Simulation summary

transition-state theory on r2SCAN+rVV10 predicts that one H2 molecule in glassy TiSi2O6 (at one cell's bottleneck, in a ring of 3 Ti, 4 Si and 7 O atoms, centred 2.22 Å from the nearest atom of the undisturbed glass, closest contact H to O 2.05 Å) (remark: not checked against measurements; a learned potential made the glass; uncertain by an order of magnitude or more; a real film may be far more permeable) has a log10 of that cell's dilute-gas permeability in mol/(m s Pa) at 25 °C of -20.4, a log10 of that cell's dilute-gas permeability in mol/(m s Pa) at 200 °C of -17.7, a log10 of that cell's dilute-gas permeability in mol/(m s Pa) at 400 °C of -16.3 and a log10 of that cell's dilute-gas permeability in mol/(m s Pa) at 900 °C of -14.7.